Computed values

With r²SCAN+rVV10 shifted to the HSE06 gap, we obtain for RbLiNpCl5 (space group C2/c, no. 15) an energy at which direct absorption first reaches 1 per micrometre of 4.65 eV, a calculated absorption onset energy minus bandgap of 0.79 eV, an energy at which direct absorption first reaches 10 per micrometre of 5.22 eV, a linear absorption coefficient (direct transitions, 589 nm) of 0.00 per μm and a η_max of an ideal 0.5 μm thick solar cell (direct transitions only) of 0.0 %.
Calculations on Au2RhIn (space group P4/mmm, no. 123) with r2SCAN yield an enthalpy of formation of -0.2 eV/atom.